| Formula | System | Method | Remark | Electronic reaction energy ΔEr [eV] | Reaction free energy at 200 °C with each gas at 1 bar [eV] | Reaction free energy at 300 °C with each gas at 1 bar [eV] | Reaction free energy at 400 °C with each gas at 1 bar [eV] |
|---|---|---|---|---|---|---|---|
| reaction 2 Al(CH3)3(g) + 5 MoO2I2(g) → Mo(s) + 4 MoOI2(g) + 2 AlI(g) + 6 CO(g) + 9 H2(g) | - | optB88-vdW//rev-vdW-DF2 | this method missed its lab check, putting depositions too far uphill | 19.96 | 9.09 | 7.22 | 5.33 |
| reaction Ru(CH3)Cp(CO)2(g) + (CH3)3CNH2(g) → Ru(s) + 9/2 C2H4(g) + HCN(g) + 2 CO(g) | - | RPBE//rev-vdW-DF2 | this method missed its lab check, putting depositions too far uphill | 4.99 | 0.38 | -0.48 | -1.32 |
| reaction 2 Ru(EtCp)2(g) + 3 SiH2Cl2(g) → Ru2Si3(s) + 4 cyclo[C(CHCH3)CHCHCHCH](g) + 2 H2(g) + 6 HCl(g) | - | RPBE//rev-vdW-DF2 | this method missed its lab check, putting depositions too far uphill | 5.43 | -0.16 | -1.17 | -2.20 |
| reaction Ir(EtCp)(chd)(g) + 13/2 N2H4(g) → Ir(s) + 13 HCN(g) + 15 H2(g) | chd: 1,3-cyclohexadiene | r²SCAN+rVV10//rev-vdW-DF2 | this method missed its lab check, putting depositions too far uphill | 17.39 | -0.63 | -3.52 | -6.46 |
| reaction RhF6(g) + 2 NH3(g) → Rh(s) + N2(g) + 6 HF(g) | - | rev-vdW-DF2 | this method missed its lab check, putting depositions too far uphill | -5.61 | -8.51 | -9.06 | -9.62 |
| reaction Ni(iPr-dad)2(g) + 3 Al(N(CH3)2)3(g) → NiAl3(s) + 3 HN(CH3)2(g) + 6 CH3CCH(g) + 10 HCN(g) + 31/2 H2(g) | iPr-dad: 1,4-diisopropyl-1,4-diazabutadiene | RPBE//rev-vdW-DF2 | this method missed its lab check, putting depositions too far uphill | 27.94 | 1.61 | -2.91 | -7.46 |
| overall reaction TiF₄(g) + (4/3) Si₃H₈(g) = TiSi₂(s) + 2 SiF₂(g) + (16/3) H₂(g) | - | optB88-vdW//rev-vdW-DF2 | this method missed its lab check, putting depositions too far uphill | 1.64 | -1.27 | -1.81 | -2.36 |
| reaction Ni(iPr-amd)2(g) + SiH2Cl2(g) → NiSi(s) + 2 CH3CH(CH3)NCCH2(g) + 2 CH3CN(g) + C2H2(g) + 4 H2(g) + 2 HCl(g) | iPr-amd: N,N'-diisopropylacetamidinate | r²SCAN+rVV10//rev-vdW-DF2 | this method missed its lab check, putting depositions too far uphill | 10.04 | 2.21 | 0.86 | -0.50 |
| reaction Ti(CH3CH(CH3)O)4(g) + 3 Al(CH3)3(g) → Al3Ti(s) + 4 CH3C(CH3)O(g) + 3 CH3CCH(g) + 19/2 H2(g) | - | rev-vdW-DF2 | this method missed its lab check, putting depositions too far uphill | 14.09 | 4.76 | 3.22 | 1.67 |
| reaction 3 Mo(CO)6(g) + 4/3 SiH3Cl(g) → Mo3Si(s) + 1/3 SiCl4(g) + 18 CO(g) + 2 H2(g) | - | r²SCAN+rVV10//rev-vdW-DF2 | this method missed its lab check, putting depositions too far uphill | 14.18 | 2.49 | 0.27 | -1.92 |
| reaction 5 TaCl5(g) + 25/4 N2H4(g) → Ta5N6(s) + 13/4 N2(g) + 25 HCl(g) | - | r²SCAN+rVV10//rev-vdW-DF2 | this method missed its lab check, putting depositions too far uphill | 5.33 | -7.76 | -9.88 | -12.02 |
| reaction Co(tmeda)Cl2(g) + 3 SiH4(g) → CoSi2(s) + tmeda(g) + SiCl2(g) + 6 H2(g) | tmeda: tetramethylethylenediamine | RPBE//rev-vdW-DF2 | this method missed its lab check, putting depositions too far uphill | -0.84 | -3.31 | -3.76 | -4.22 |